monoclinic HfPtS₄ [P2/m, No. 10], ε = +1.6% along [001], all other strain components zero by LDA → calculated band-gap energy 0.56 eV
rhombohedral In₄BAsSb₄ [R3m, No. 160] by vdW-DF-cx → calculated band-gap energy 0.00 eV